Computed values

ThGeO4 (I41/a), +1.5% biaxial strain in the (001) plane, other dimensions held | r²SCAN | average electron effective mass 0.64 mₑ